* aqueous [Ni(C₆H₁₂NO₄)(H₂O)₂]⁺ ion, octahedral, triplet, ligand bound by 2 alcohol OH, 1 amine N and 1 carboxyl O, protonated at coordinated alcohol O ×2; ligand, in any protonation state: bicinate: B3LYP-D4/C-PCM with 12 explicit outer waters average Ni–O(carboxyl) bond length 2.061 Å, average Ni–N(amine) bond length 2.105 Å, mean bond length from Ni to the ligand's alcohol OH 2.122 Å, mean Ni–O(water) bond distance 2.097 Å, number of hydrogen bonds donated to outer-sphere water molecules 6, number of H-bonds accepted from outer-shell waters 5
* [Ni(C₆H₆O₇)(H₂O)₃] in aqueous solution, octahedral, triplet, ligand bound by 1 alcohol OH and 2 carboxyl O, protonated at carboxyl O and coordinated alcohol O; ligand, in any protonation state: citrate: B3LYP-D4/C-PCM with 12 explicit outer waters average Ni–O(carboxyl) bond length 2.064 Å, mean bond length from Ni to the ligand's alcohol OH 2.102 Å, mean Ni–O(water) bond distance 2.075 Å, number of hydrogen bonds donated to outer-sphere water molecules 6, number of H-bonds accepted from outer-shell waters 5
* [Ni(C₂O₄)(H₂O)₄] in aqueous solution, octahedral, triplet, ligand bound by 2 carboxyl O; ligand, in any protonation state: oxalate: B3LYP-D4/C-PCM with 12 explicit outer waters average Ni–O(carboxyl) bond length 2.048 Å, mean Ni–O(water) bond distance 2.108 Å, number of hydrogen bonds donated to outer-sphere water molecules 7, number of H-bonds accepted from outer-shell waters 8
* aqueous [Ni(C7H5O2)(H2O)5]⁺, octahedral, triplet, ligand bound by 1 carboxyl O; ligand, in any protonation state: benzoate: B3LYP-D4/C-PCM with 12 explicit outer waters average Ni–O(carboxyl) bond length 2.074 Å, mean Ni–O(water) bond distance 2.106 Å, number of hydrogen bonds donated to outer-sphere water molecules 9, number of H-bonds accepted from outer-shell waters 5